First-principles data

We ran PBEsol+U on LuRbO2 (space group R-3m, #166) and found that its computed direct gap E_g,dir is 0.529 eV. When HgAl2Se2 (space group R-3m, #166) is calculated with MN15, the computed direct gap E_g,dir is 3.585 eV. We ran LDA on BS (space group P-3m1) (on the lattice of BSe) and found that its computed direct gap E_g,dir is 2.451 eV. When InTaF6 (space group R-3, #148) is calculated with HSE06, the computed direct gap E_g,dir is 4.994 eV.